Formula	Case	Functional	Remark	Result
conversion of adsorbed CH3C(O)CHC(CH2)O and adsorbed oxygen into adsorbed CH2C(O)CHC(CH2)O and adsorbed OH on Mo(111)	-	harmonic transition-state theory on optB88-vdW//rev-vdW-DF2	the same calculation in rev-vdW-DF2 missed its lab check on barriers	log10 of the forward reaction rate per site in s⁻¹ at unit coverages and 200 °C 5.7; log10 of the forward reaction rate per site in s⁻¹ at unit coverages and 300 °C 6.9; log10 of the forward reaction rate per site in s⁻¹ at unit coverages and 400 °C 7.7; log10 of the reverse rate constant in s⁻¹ at 300 °C, per site at unit coverages 9.1
the reaction C2H5* + O* → CH3CH* + OH* on Ru(10-15)	-	harmonic transition-state theory on r2SCAN+rVV10//rev-vdW-DF2	the same calculation in rev-vdW-DF2 missed its lab check on barriers	log10 of the forward reaction rate per site in s⁻¹ at unit coverages and 200 °C -3.7; log10 of the forward reaction rate per site in s⁻¹ at unit coverages and 300 °C -0.8; log10 of the forward reaction rate per site in s⁻¹ at unit coverages and 400 °C 1.2; log10 of the reverse rate constant in s⁻¹ at 300 °C, per site at unit coverages 0.2
reaction Ir(EtCp)(chd)* → Ir(EtCp)* + chd* on Ir(211) precovered with 1.6 (EtCp) per nm²	1.82 nm² cell, chd: 1,3-cyclohexadiene	harmonic transition-state theory on optB88-vdW//rev-vdW-DF2	the same calculation in rev-vdW-DF2 missed its lab check on clean surfaces' barriers; may be too fast, as any rise to the separated fragments isn't counted	log10 of the forward rate constant in s⁻¹ at 200 °C 6.5; log10 of the forward rate constant in s⁻¹ at 300 °C 7.7; log10 of the forward rate constant in s⁻¹ at 400 °C 8.5; log10 of the reactive sticking coefficient at 300 °C, neglecting site blocking by the layer 0.0
reaction Rh(acac)(CO)2* + O* → Rh(acac)(CO)* + CO2* on Rh(111) precovered with 7.6 O per nm²	1.57 nm² cell, acac: acetylacetonate	harmonic transition-state theory on optB88-vdW//rev-vdW-DF2	the same calculation in rev-vdW-DF2 missed its lab check on clean surfaces' barriers; the layer rearranges into a higher form than its reference, and a lower one may exist; the search may have missed a lower arrangement of the layer; the barrier may be too low, as DFT didn't follow the whole path; DFT didn't follow the whole path; may be too fast, as any rise to the separated fragments isn't counted	log10 of the forward reaction rate per site in s⁻¹ at unit coverages and 200 °C 3.8; log10 of the forward reaction rate per site in s⁻¹ at unit coverages and 300 °C 5.4; log10 of the forward reaction rate per site in s⁻¹ at unit coverages and 400 °C 6.6